Computed values

Ni2GeSi (Pmn21), under biaxial strain of +2% in the (001) plane / DFT (PBEsol) / average volume per atom: 13 A^3/atom
AlB5N3P3 (Amm2) / rVV10 / average volume per atom: 15 A^3/atom